Q: What does PBE0-D3(BJ) give for gaseous InH(NMe2)2?
A: The permanent electric dipole moment is 0.12 D, the HOMO energy, E_HOMO is -5.61 eV, the calculated HOMO–LUMO gap is 4.89 eV, the zero point energy is 442.0 kJ mol⁻¹, the molar entropy under standard conditions of pressure, 298 K is 442 J/(mol K) and the harmonic IR peak position of the most intense band is 2955 cm^-1.

Q: What does scalar-relativistic r2SCAN give for the N–P pair (neutral atoms, isolated) (μ < 0 if P is δ−, lowest-energy electronic solution found)?
A: The dipole moment at R = 0.1 Å is 4.07 D, the dipole moment at R = 0.125 Å is -1.40 D, the dipole moment at R = 0.15 Å is -2.42 D, the dipole moment at R = 0.2 Å is -2.81 D, the dipole moment at R = 0.25 Å is -2.96 D and the dipole moment at R = 0.3 Å is -3.24 D.

Q: What does ωB97M-V without VV10//ωB97X-D3(BJ) give for gaseous SrCp (name: (cyclopentadienyl)strontium)?
A: The net dipole moment is 1.32 D.

Q: What does scalar-relativistic r2SCAN give for the Rb–Au pair (neutral atoms, isolated) (μ < 0 if Au is δ−, lowest-energy electronic solution found)?
A: The dipole moment at R = 1.4 Å is -5.36 D, the dipole moment at R = 1.5 Å is -5.63 D, the dipole moment at R = 1.6 Å is -5.82 D, the dipole moment at R = 1.8 Å is -6.09 D, the dipole moment at R = 2 Å is -6.41 D and the dipole moment at R = 2.2 Å is -6.87 D.

Q: What does PBE0-D3(BJ) give for gaseous [Ga(OH)3]2?
A: The permanent electric dipole moment is 0.00 D, the HOMO energy, E_HOMO is -8.71 eV, the calculated HOMO–LUMO gap is 7.40 eV, the zero point energy is 220.2 kJ mol⁻¹, the molar entropy under standard conditions of pressure, 298 K is 474 J/(mol K) and the harmonic IR peak position of the most intense band is 896 cm^-1.

Q: What does ωB97X-D3(BJ) give for gaseous CoHCl3 (remark: spin-contaminated; a species has a lower, rearranged form)?
A: The net dipole moment is 0.61 D.

Q: What does ωB97M-V without VV10//ωB97X-D3(BJ) give for gaseous AlHFCl (name: chlorofluorohydridoaluminium)?
A: The net dipole moment is 1.27 D.

Task: estimate the PBE0-D3(BJ) result for gaseous ReCl5.
Answer: permanent electric dipole moment 0.00 D, HOMO energy, E_HOMO -7.81 eV, calculated HOMO–LUMO gap 3.21 eV, zero point energy 17.8 kJ mol⁻¹, molar entropy under standard conditions of pressure, 298 K 405 J/(mol K) and harmonic IR peak position of the most intense band 364 cm^-1

Task: estimate the PBE0-D3(BJ) result for gaseous NbMeF4.
Answer: permanent electric dipole moment 1.53 D, HOMO energy, E_HOMO -9.32 eV, calculated HOMO–LUMO gap 6.36 eV, zero point energy 116.2 kJ mol⁻¹, molar entropy under standard conditions of pressure, 298 K 379 J/(mol K) and harmonic IR peak position of the most intense band 744 cm^-1

Task: estimate the scalar-relativistic r2SCAN result for the C–Co pair (neutral atoms, isolated) (μ < 0 if Co is δ−, lowest-energy electronic solution found).
Answer: dipole moment at R = 0.35 Å -0.15 D, dipole moment at R = 0.4 Å -0.54 D, dipole moment at R = 0.45 Å -0.92 D, dipole moment at R = 0.5 Å -1.06 D, dipole moment at R = 0.6 Å -1.11 D and dipole moment at R = 0.7 Å -1.73 D

Q: What does scalar-relativistic r2SCAN give for the Na–Ge pair (neutral atoms, isolated) (μ < 0 if Ge is δ−, lowest-energy electronic solution found)?
A: The dipole moment at R = 0.15 Å is 0.21 D, the dipole moment at R = 0.2 Å is -0.22 D, the dipole moment at R = 0.25 Å is -4.67 D, the dipole moment at R = 0.3 Å is -3.84 D, the dipole moment at R = 0.35 Å is -2.27 D and the dipole moment at R = 0.4 Å is -0.24 D.

Task: estimate the PBE0-D3(BJ) result for gaseous SiF2Cl2.
Answer: permanent electric dipole moment 0.69 D, HOMO energy, E_HOMO -9.94 eV, calculated HOMO–LUMO gap 9.39 eV, zero point energy 26.0 kJ mol⁻¹, molar entropy under standard conditions of pressure, 298 K 323 J/(mol K) and harmonic IR peak position of the most intense band 659 cm^-1

Task: estimate the PBE0-D3(BJ) result for gaseous Zn(OtBu)2.
Answer: permanent electric dipole moment 1.52 D, HOMO energy, E_HOMO -7.35 eV, calculated HOMO–LUMO gap 6.67 eV, zero point energy 657.6 kJ mol⁻¹, molar entropy under standard conditions of pressure, 298 K 511 J/(mol K) and harmonic IR peak position of the most intense band 1008 cm^-1

Q: What does ωB97X-D3(BJ) give for gaseous Pt(NH2NH)(CH3)(cod) (cod: 1,5-cyclooctadiene)?
A: The net dipole moment is 2.05 D.

Q: What does ωB97M-V without VV10//ωB97X-D3(BJ) give for gaseous P(OMe)3 (name: trimethoxyphosphine)?
A: The net dipole moment is 1.53 D.

Task: estimate the ωB97M-V without VV10//ωB97X-D3(BJ) result for gaseous PFCl (name: chlorofluorophosphorus).
Answer: net dipole moment 0.87 D

Q: What does PBE0-D3(BJ) give for gaseous [CaF2]2?
A: The permanent electric dipole moment is 10.48 D, the HOMO energy, E_HOMO is -8.36 eV, the calculated HOMO–LUMO gap is 6.48 eV, the zero point energy is 21.3 kJ mol⁻¹, the molar entropy under standard conditions of pressure, 298 K is 368 J/(mol K) and the harmonic IR peak position of the most intense band is 437 cm^-1.

Q: What does PBE0-D3(BJ) give for gaseous [W(OEt)5]2 (remark: a ground state's spin is unsure)?
A: The permanent electric dipole moment is 0.05 D, the HOMO energy, E_HOMO is -4.64 eV, the calculated HOMO–LUMO gap is 3.29 eV, the zero point energy is 1857.4 kJ mol⁻¹, the molar entropy under standard conditions of pressure, 298 K is 1109 J/(mol K) and the harmonic IR peak position of the most intense band is 1153 cm^-1.

Q: What does PBE0-D3(BJ) give for gaseous MgCl(OMe)?
A: The permanent electric dipole moment is 1.62 D, the HOMO energy, E_HOMO is -7.44 eV, the calculated HOMO–LUMO gap is 6.00 eV, the zero point energy is 111.6 kJ mol⁻¹, the molar entropy under standard conditions of pressure, 298 K is 316 J/(mol K) and the harmonic IR peak position of the most intense band is 1283 cm^-1.

Q: What does PBE0-D3(BJ) give for gaseous Sc(NCO)3?
A: The permanent electric dipole moment is 0.01 D, the HOMO energy, E_HOMO is -8.65 eV, the calculated HOMO–LUMO gap is 5.70 eV, the zero point energy is 104.3 kJ mol⁻¹, the molar entropy under standard conditions of pressure, 298 K is 438 J/(mol K) and the harmonic IR peak position of the most intense band is 2317 cm^-1.

Q: What does ωB97M-V without VV10//ωB97X-D3(BJ) give for gaseous AgCl (name: silver monochloride)?
A: The net dipole moment is 6.08 D.

Q: What does scalar-relativistic r2SCAN give for the Ne–Fe pair (neutral atoms, isolated) (μ < 0 if Fe is δ−, lowest-energy electronic solution found)?
A: The dipole moment at R = 1 Å is -2.48 D, the dipole moment at R = 1.1 Å is -1.95 D, the dipole moment at R = 1.2 Å is -1.96 D, the dipole moment at R = 1.3 Å is -3.79 D, the dipole moment at R = 1.4 Å is -3.43 D and the dipole moment at R = 1.5 Å is -3.13 D.

Task: estimate the ωB97M-V without VV10//ωB97X-D3(BJ) result for gaseous VCl3(OEt) (name: trichloro(ethoxo)vanadium).
Answer: net dipole moment 3.44 D

Q: What does PBE0-D3(BJ) give for gaseous WOCl4(NHMe2)?
A: The permanent electric dipole moment is 4.65 D, the HOMO energy, E_HOMO is -8.59 eV, the calculated HOMO–LUMO gap is 4.18 eV, the zero point energy is 276.5 kJ mol⁻¹, the molar entropy under standard conditions of pressure, 298 K is 482 J/(mol K) and the harmonic IR peak position of the most intense band is 362 cm^-1.